First-principles data

Compound & Space group & Method & Result \\
\hline
BaBe$_{2}$P$_{2}$ & P-3m1, no. 164 & DFT-PBE & density 3.84 g/cc; cohesive energy of the solid 3.87 eV per atom \\
IrPb2 & Fm-3m & DFT-r2SCAN & density 13.81 g/cc; formation energy with respect to competing phases 90 meV atom⁻¹; cohesive energy of the solid 4.16 eV per atom; DOS(E$_{F}$) 0.38 per eV per atom \\
Gd$_{2}$Pt$_{17}$ & P-6m2, no. 187 & DFT-PBE & density 17.60 g/cc; formation energy with respect to competing phases 40 meV atom⁻¹; cohesive energy of the solid 5.74 eV per atom; DOS(E$_{F}$) 0.81 per eV per atom \\
GaPd$_{4}$ & I4/m, no. 87 & DFT-PBE & density 10.88 g/cc; cohesive energy of the solid 3.87 eV per atom; DOS(E$_{F}$) 0.48 per eV per atom \\
Bi2Si2O7 & C2 & DFT-r2SCAN & density 5.64 g/cc; cohesive energy of the solid 5.25 eV per atom \\
BaHgSe$_{2}$ & Pmc2$_{1}$, no. 26 & DFT-PBE & density 6.36 g/cc; formation energy with respect to competing phases -23 meV atom⁻¹; cohesive energy of the solid 3.00 eV per atom \\
Hf$_{3}$Mn$_{2}$O$_{8}$ & R-3m, no. 166 & DFT-PBE & density 7.39 g/cc; formation energy with respect to competing phases 162 meV atom⁻¹; cohesive energy of the solid 6.67 eV per atom \\
Ca3Pt4In4 & I-43m & DFT-r2SCAN & density 8.46 g/cc; formation energy with respect to competing phases 170 meV atom⁻¹; cohesive energy of the solid 4.23 eV per atom; DOS(E$_{F}$) 0.31 per eV per atom \\
F$_{2}$H$_{2}$Si & P2$_{1}$/c, no. 14 & r2SCAN+D3 & density 1.72 g/cc \\
AlV2O4 & Fd-3m & DFT-r2SCAN & density 4.57 g/cc; formation energy with respect to competing phases -53 meV atom⁻¹; cohesive energy of the solid 6.30 eV per atom; DOS(E$_{F}$) 0.16 per eV per atom \\
AlB$_{3}$O$_{6}$ & P2$_{1}$, no. 4 & r2SCAN+rVV10 & density 3.03 g/cc; formation energy with respect to competing phases 74 meV atom⁻¹; cohesive energy of the solid 6.70 eV per atom \\
NaP$_{4}$Ru$_{4}$ & P4/mmm, no. 123 & r2SCAN+rVV10 & density 6.26 g/cc; formation energy with respect to competing phases 64 meV atom⁻¹; cohesive energy of the solid 5.28 eV per atom; DOS(E$_{F}$) 0.45 per eV per atom \\